DFT results

Task: estimate the transition-state theory on ωB97M-V//r2SCAN+rVV10 result for tetrakis(dimethylamido)hafnium adsorbed on a full inhibitor layer of methoxytrimethylsilane (bound by SiMe3(OMe) + H* → SiC3H9* + CH4O; 2.5 per nm²) on amorphous HfO2 surface with an OH density of 6.7 nm⁻² (1.19 nm² cell) (remark: not checked against measurements; one patch of a glass that a learned potential made; with estimated vibrations).
Answer: Arrhenius activation energy of molecular desorption at 250 °C 0.94 eV, common logarithm of k_des in s⁻¹ for the molecularly adsorbed species leaving intact at 150 °C 7.9, common logarithm of k_des in s⁻¹ for the molecularly adsorbed species leaving intact at 250 °C 10.1 and common logarithm of k_des in s⁻¹ for the molecularly adsorbed species leaving intact at 350 °C 11.5

Task: estimate the transition-state theory on optB88-vdW//r2SCAN+rVV10 result for butanal adsorbed on methylated a-SiO2 slab modeling SiOCH, bearing 2.8 Si-CH3 groups and 1.4 OH groups per nm² (1.45 nm² cell) (remark: not checked against measurements; one patch of a glass that a learned potential made; the slab may have a lower form).
Answer: Arrhenius activation energy of molecular desorption at 250 °C 0.89 eV, common logarithm of k_des in s⁻¹ for the molecularly adsorbed species leaving intact at 150 °C 6.7, common logarithm of k_des in s⁻¹ for the molecularly adsorbed species leaving intact at 250 °C 8.8, common logarithm of k_des in s⁻¹ for the molecularly adsorbed species leaving intact at 350 °C 10.1 and common logarithm of k_des in s⁻¹ for the molecularly adsorbed species leaving intact at 450 °C 11.1

Q: What does transition-state theory on rev-vdW-DF2//r2SCAN+rVV10 give for HfI4 adsorbed on a full inhibitor layer of trimethoxy(propyl)silane (bound by Si(nPr)(OMe)3 → SiC6H15O3* + ½ H2; 1.9 per nm²), less one molecule per cell, on Ru (0001), bare (1.57 nm² cell) (remark: not checked against measurements; with estimated vibrations)?
A: The Arrhenius activation energy of molecular desorption at 250 °C is 4.48 eV, the common logarithm of k_des in s⁻¹ for the molecularly adsorbed species leaving intact at 150 °C is -34.9, the common logarithm of k_des in s⁻¹ for the molecularly adsorbed species leaving intact at 250 °C is -24.7 and the common logarithm of k_des in s⁻¹ for the molecularly adsorbed species leaving intact at 350 °C is -17.8.

Task: estimate the transition-state theory on optB88-vdW//r2SCAN+rVV10 result for tetrakis(dimethylamido)molybdenum adsorbed on a full inhibitor layer of aniline (bound by aniline → C6H6N* + ½ H2; 2.0 per nm²) on W (110), bare (1.48 nm² cell) (remark: not checked against measurements; with estimated vibrations).
Answer: Arrhenius activation energy of molecular desorption at 250 °C 0.96 eV, common logarithm of k_des in s⁻¹ for the molecularly adsorbed species leaving intact at 150 °C 7.2, common logarithm of k_des in s⁻¹ for the molecularly adsorbed species leaving intact at 250 °C 9.4 and common logarithm of k_des in s⁻¹ for the molecularly adsorbed species leaving intact at 350 °C 10.9